First-principles data

formula	symmetry	method	remark	mixing enthalpy with respect to I4/mmm Cs2AgCuBr6 and I4/mmm Cs2AgCuCl6 [meV/atom]
Ag1 Br3 Cl3 Cs2 Cu1	Fmm2, orthorhombic	DFT (PBEsol)	-	1.794
Cs2AgCuBr5Cl	I4mm	hybrid DFT (HSE06)	doubtful: it includes the strain energy of another functional's geometry	0.491
Ag1 Br1 Cl5 Cs2 Cu1	Fmm2, orthorhombic	DFT-LDA	doubtful: it includes the strain energy of another functional's geometry	-0.686